Calculated properties

Formula & Method & Shortest distance to an S atom at the most stable adsorption site [Å] & Perpendicular height over the clean surface's highest atom, in the most favorable site [Å] & net Bader charge at the lowest-energy adsorption site [e] & Unsigned Hirshfeld spin moment of the adatom in its ground-state adsorption site [Bohr magnetons] \\
\hline
lone chlorine adatom on monolayer MoS2 & r2SCAN+rVV10 & 2.41 & 2.36 & -0.31 & 0.49 \\